According to transition-state theory on r2SCAN+rVV10, the reaction O-AlMe2* + H2O2 → O-AlMe(OMe)* + H2O (oxidant's insertion; following O-H* + AlMe3 → O-AlMe2* + CH4; the grafted Al is bonded to one O and one OH of the surface) on α-cristobalite SiO2(101) with a single-silanol density of 4.9 nm⁻² (simulation box cross-sectional area: 1.63 nm2) (remark: not checked against measurements; a lower path may exist) has a common logarithm of the rate coefficient in s⁻¹ for reaction from the adsorbed state at T = 100 °C of 5.7, a common logarithm of the rate coefficient in s⁻¹ for reaction from the adsorbed state at T = 200 °C of 7.6, a common logarithm of the rate coefficient in s⁻¹ for reaction from the adsorbed state at T = 300 °C of 8.8 and a common logarithm of the rate coefficient in s⁻¹ for reaction from the adsorbed state at T = 400 °C of 9.6.